First-principles data

Crystal  Space group  Functional  Y 4d electron count per atom (filled states)  EF-referenced center of mass of the occupied Y 4d partial DOS [eV]  Pt 5d electron count per atom (filled states)  EF-referenced center of mass of the occupied Pt 5d partial DOS [eV]  Si 3p electron count per atom (filled states)  EF-referenced center of mass of the occupied Si 3p partial DOS [eV]
Y₂Pt₃Si₅  #72  r2SCAN  2.2  -3.32  8.9  -5.09  2.9  -4.68